First-principles data

With r²SCAN+rVV10, we obtain for Ba2N (dibarium nitride) [P-3m1, #164] an electron occupation of the 5p subshell per barium atom of 5.9, a Ba 5p-band center vs. EF (occupied states) of -13.91 eV, an electron occupation of the 2p subshell per nitrogen atom of 4.7 and a N 2p-band center vs. EF (occupied states) of -2.08 eV.
With DFT-r2SCAN, we obtain for the Ca-Pt-Cu-Al compound Ca2Pt4CuAl3 [P-4m2, #115] an ωp of 4.18 eV, an RMS Fermi velocity of 5.88 ×10⁵ m/s, a product of electrical resistivity ρ and carrier mean free path λ of 17.3 ×10⁻¹⁶ Ω m², a lowest plasma frequency ωp of 3.96 eV, a maximum plasma energy ħω_p of 4.29 eV and a ρ × λ (best axis) of 15.9 ×10⁻¹⁶ Ω m².
Calculations on the La-Mg-Ga compound La4MgGa3 [P4/mmm, #123] with DFT-r2SCAN yield an ε2^inter(3 eV) of 11 and an ε2^inter(5 eV) of 6.0.
Calculations on RuPtGaAl [Pmmm] with DFT-r2SCAN yield a reflectance at 450 nm of 42 %, a reflectance at 550 nm of 49 %, a reflectance at 633 nm of 48 % and a reflectance at 650 nm of 48 %.
With r²SCAN with spin–orbit coupling, we obtain for HfV4Mn5 [P4/mmm] a MAE/V of 5.62 MJ/m³, a magneto-crystalline anisotropy energy E_MCA of 0.56 meV per magnetic atom, a μ₀H_K of 47 T, a dimensionless magnetic hardness (κ) of 8.76, an upper limit of the energy product of 18 kJ/m³ and a spin-only saturation magnetization μ₀M_s of 0.30 T.
With r²SCAN+rVV10, we obtain for Sc3SBr7 [P3m1] an in-plane (ab) hole effective mass of 3.4 m_e and an effective hole mass along the crystallographic c axis of 0.81 m_e.
With DFT-r2SCAN, we obtain for the Li-Rh-Pt-Ga compound LiRhPtGa [F-43m, #216] an ε2^inter(0.5 eV) of 14, an ε2^inter(0.75 eV) of 16, an ε2^inter(1 eV) of 19, an ε2^inter(1.25 eV) of 19, an ε2^inter(1.5 eV) of 22 and an ε2^inter(2 eV) of 19.
Calculations on Ca2AgGe2 (calcium silver germanide) [P4/mbm, #127] with DFT-r2SCAN yield an ε2^inter(0.5 eV) of 21, an ε2^inter(0.75 eV) of 27, an ε2^inter(1 eV) of 15, an ε2^inter(1.25 eV) of 16, an ε2^inter(1.5 eV) of 22 and an ε2^inter(2 eV) of 13.
Calculations on CaPb2Sn3Te6 (calcium lead tin telluride) [C2/m, #12] with r²SCAN+rVV10 yield a ΔE_hull of 22 meV atom⁻¹, an E_coh of 3.42 eV/atom, a crystal density of 6.65 g cm⁻³ and a ΔHf (incl. SOC) of -0.567 eV/atom.
Calculations on the Y-Ni-Cu compound Y2Ni3Cu [P63/mmc, #194] with DFT-r2SCAN (remark: metallic, and in good metals electrons carry most of the heat) yield a bulk-to-shear modulus ratio of 2.59, a longitudinal wave speed cL of 4.90 km s⁻¹, a shear-wave speed cs of 2.47 km s⁻¹, a mean sound speed of 2.77 km s⁻¹, a Debye characteristic temperature of 331 K and a κ_min of 0.88 W m⁻¹ K⁻¹.
Calculations on GaCs2P3O10 [P21/c, #14] with DFT-r2SCAN yield an effective electron mass at 19° to the c direction of 0.48 m_e, an electron effective mass along [010] of 0.51 m_e and an electron effective mass m* along a direction tilted 19° from the reciprocal axis a* of 0.54 m_e.
Calculations on the Fe-Ni-Al compound Fe2Ni8Al [C2/m, #12] with DFT-r2SCAN (remark: metallic, and in good metals electrons carry most of the heat) yield a bulk-to-shear modulus ratio of 2.26, a longitudinal wave speed cL of 6.15 km s⁻¹, a shear-wave speed cs of 3.25 km s⁻¹, a mean sound speed of 3.63 km s⁻¹, a Debye characteristic temperature of 487 K and a κ_min of 1.4 W m⁻¹ K⁻¹.
With DFT-r2SCAN, we obtain for the Sr-In-Sn compound Sr3In2Sn3 [Cmcm, #63] a shear modulus of 15.8 GPa, a Young's modulus of 41.3 GPa, a negative ratio of transverse to axial strain of 0.31, a crystal density of 5.54 g cm⁻³, an inverse volume compressibility of 35.9 GPa and an A^U of 1.0.
With DFT-r2SCAN, we obtain for C15 PbAu2 a reflectance at 450 nm of 61 %, a reflectance at 550 nm of 57 %, a reflectance at 633 nm of 58 % and a reflectance at 650 nm of 59 %.
With DFT-r2SCAN, we obtain for Fe2MnSi (iron manganese silicide) [P4/mmm, #123] an EFG tensor eigenvalue Vzz for Fe of -5.83 ×10²¹ V/m², a ηQ(Fe) of 0.19, an EFG tensor eigenvalue Vzz for Mn of -6.56 ×10²¹ V/m², a ηQ(Mn) of 0.00, a Mn NQCC (absolute value) of 52.4 MHz and a maximum manganese nuclear quadrupole resonance (NQR) frequency of 15.7 MHz.
Calculations on MoCs2BrCl6 [P-1, #2] with r²SCAN+U+rVV10 yield an effective density of states in the valence band at 300 K of 6.4e+19 per cm³, a splitting between the top valence band and the next same-spin band of 0.01 eV and an E_VBM − E_VBM(opposite spin) of 0.09 eV.